a mean-field microkinetic model on optB88-vdW//rev-vdW-DF2 (worse than guessing on published processes) gives molybdenum thermal ALD on Mo(321) with Mo((CH₃)₃CN)2(N(CH₃)₂)2 in the first half-cycle and H₂ in the second (doses: 10 Pa for 2 s then 100 Pa for 10 s, with 5 s purges) (remark: this model missed its lab check; every site acts as a step edge in the model; the model has no sink for the precursor's carbon, so any that stays limits growth; saturation is unsure, as dense layers rebuild the surface; no growth of Mo, with solid C favoured; that may be false, as this functional puts deposition too far uphill) a net growth per cycle of molybdenum at a deposition temperature of 100 °C of 0.00 atoms/nm².